Q: What does r²SCAN+rVV10 give for α-PbO2-type TiO2 with 4 Ga and 4 Sb both substituting for Ti per 8 formula units (lowest arrangement found, stress-free, space group P2/c) (remark: not checked against measurements; the α-PbO2-type cell's phonons weren't tested)?
A: The mean bond length of Ga is 1.979 Å, the effective coordination number of Ga is 6, the mean bond length of Sb is 1.988 Å and the effective coordination number of Sb is 5.9.

Task: estimate the r²SCAN+rVV10 result for a 180° ferroelectric domain wall lying in the (10-10) plane of wurtzite GaN (the zigzag inversion boundary IDB*, at -2% biaxial strain across the polar axis).
Answer: mean bond length of Ga (inside a domain) 1.925 Å, mean bond length of Ga (at the wall) 1.917 Å and mean bond length of Ga (at the moving wall's transition state) 1.908 Å

Task: estimate the r²SCAN+rVV10 result for a 180° ferroelectric domain wall lying in the (11-20) plane of wurtzite GaP (the armchair inversion boundary).
Answer: mean bond length of Ga (inside a domain) 2.354 Å, mean bond length of Ga (at the wall) 2.349 Å and mean bond length of Ga (at the moving wall's transition state) 2.341 Å

Q: What does r²SCAN+rVV10 give for the 180° domain wall on (11-20) in wurtzite Ga0.933Sc0.067N (the armchair inversion boundary, one random arrangement of 240 sites)?
A: The mean bond length of Ga (inside a domain) is 1.948 Å, the mean bond length of Sc (inside a domain) is 2.060 Å, the mean bond length of Ga (at the wall) is 1.942 Å and the mean bond length of Sc (at the wall) is 2.057 Å.

Q: What does r²SCAN+rVV10 give for a 180° ferroelectric domain wall lying in the (11-20) plane of wurtzite Ga0.625Sc0.375N (the armchair inversion boundary, one random arrangement of 240 sites)?
A: The mean bond length of Ga (inside a domain) is 1.963 Å, the mean bond length of Sc (inside a domain) is 2.079 Å, the mean bond length of Ga (at the wall) is 1.961 Å and the mean bond length of Sc (at the wall) is 2.079 Å.

Task: estimate the r²SCAN+rVV10 result for a 180° ferroelectric domain wall lying in the (10-10) plane of wurtzite Ga0.583Y0.417N (the zigzag inversion boundary IDB*, one random arrangement of 216 sites).
Answer: mean bond length of Ga (inside a domain) 1.988 Å, mean bond length of Y (inside a domain) 2.271 Å, mean bond length of Ga (at the wall) 1.981 Å and mean bond length of Y (at the wall) 2.274 Å

Q: What does r²SCAN+rVV10 give for rutile-phase TiO2 doped substitutionally with 1 Ga in place of Ti and interstitially with 1 H per 8 formula units (lowest arrangement found, stress-free, space group P1) (remark: not checked against measurements)?
A: The mean bond length of Ga is 1.979 Å, the shortest bond of Ga is 1.962 Å, the effective coordination number of Ga is 6, the largest displacement of Ga from its ideal site is 0.02 Å, the mean bond length of Ti is 1.947 Å and the shortest bond of Ti is 1.825 Å.